Calculated properties

## InAs (F-43m, cubic), Al on In's site at the intrinsic stacking fault on (111), q = 0
HSE06 on r2SCAN geometries (VASP) results
remark: not checked against measurements
segregation energy (on the site nearest the fault plane, negative if bound): 0.008 eV
segregation energy (on the lowest site near the fault, negative if bound): -0.005 eV

## Ru(0001), with a quarter layer of O in hcp hollows (2×2), Cl atom (bonded to Ru of the surface) of reacted SOCl2 (split into OS (on Ru) and 2 × Cl (on Ru)), coverage 0.99 per nm²
RPBE ΔSCF on r2SCAN+rVV10 geometries results
remark: not checked against measurements; other products may be lower
core-level Cl 2p3/2 binding-energy shift (relative to Cl bonded to S in gaseous SOCl2, after adding the adsorbate-free surface's work function): -4.20 eV

## wz-GaN:Be,Sn with 12.5% Be and 12.5% Sn as percentages of all cation sites, zero pressure, one Ga36Be6Sn6N48 SQS
DFT-PBEsol results
remark: not checked against measurements
static permittivity perpendicular to c (at fixed strain): 11.15
static permittivity along c (at fixed strain): 12.53

## (110) face of silicon in which every outermost atom carries one hydrogen atom, reaction Si-H* + SiH3Cl → Si-Cl* + SiH4, surface cell area 1.25 nm², p = 10 Pa
transition-state theory on r2SCAN+rVV10 results
remark: this method missed its lab check on sticking probabilities
Arrhenius activation energy of the reaction from the adsorbed state (250 °C): 1.85 eV
log10 of the prefactor of the reaction from the adsorbed state in s⁻¹ (250 °C): 11.4
log10 of the rate constant of the reaction from the adsorbed state in s⁻¹ (250 °C): -6.4
log10 of the reverse rate constant in s⁻¹ (250 °C): -7.4
log10 of the reaction probability per collision (250 °C): -20.2

## clean (0001) facet of α-phase Al2O3, ordered monolayer of the carboxylic acid C12H22O2 (R-COOH → RCOO* + H*, R = undec-10-enyl, H* on a surface anion)
optB88-vdW on rev-vdW-DF2 geometries results
remark: this kind of calculation missed its lab check
packing density with the lowest energy per molecule (out of 2.56, 3.41 and 5.11): 3.41 molecules/nm²

## greenockite (CdS), hydrogen in an interstitial position (H_i), atoms exchanged with reservoirs of the pure elements
rev-vdW-DF2 with HSE06 band edges results
remark: not checked against measurements
formation energy with Fermi level in mid gap: 0.59 eV
most stable charge with Fermi level in mid gap: 1 e

## tmm adsorbed on Mo/N-terminated β-Mo2N(001), tmm: trimethylenemethane
rev-vdW-DF2 results
remark: the program warned about an electronic state
shortest bond from adsorbate C to surface Mo: 2.24 Å
longest C-C bond length within the adsorbate: 1.47 Å

## 4H-SiC, oxygen–vacancy defect pair (OC–VSi), C_h–Si_k site pair, total magnetization 1 μ_B (q = -1) and 0 μ_B (q = -2)
DD-r2SCAN results
transition level above valence band (-1/-2): 2.51 eV
transition level below conduction band (-1/-2): 0.99 eV

## the reaction Ni(tmeda)Cl2* → Ni(CH3N(CH2)CH2CH2N(CH3)CH3)Cl2* + H* on Al/Ni-terminated NiAl(110) precovered with 12.2 Al per nm², 1.64 nm² cell, tmeda: tetramethylethylenediamine
r2SCAN+rVV10//rev-vdW-DF2 results
remark: the same calculation in rev-vdW-DF2 missed its lab check on clean surfaces' barriers; only an estimate, as no saddle converged; may be bound too weakly, as this method favours another spin; it binds differently on the clean surface
energy of the transition state less that on the clean surface, both relative to the gas: -0.83 eV

## H-covered Si(001)-2×1, with its top layer of Ge, reaction H* + H* → H2(g) (recombinative desorption) at the two atoms of one dimer (Ge-H and Ge-H), 2.36 nm² simulation cell
rev-vdW-DF2//r2SCAN+rVV10 results
remark: r2SCAN+rVV10 missed its lab check on barriers
activation barrier: 2.05 eV
reverse barrier (from the adsorbed products): 0.96 eV

## ScAl3, (111) surface, L12 structure, unreconstructed
RPBE on rescaled PBEsol geometries results
remark: not checked against measurements
surface energy: 1.14 J/m²

## pyrrole adsorbed on bare monoclinic WO3(001), coverage 0.92 × 10¹⁴ cm⁻², molecular state
RPBE-D3//r2SCAN+rVV10 results
adsorption energy (negative if bound): -0.83 eV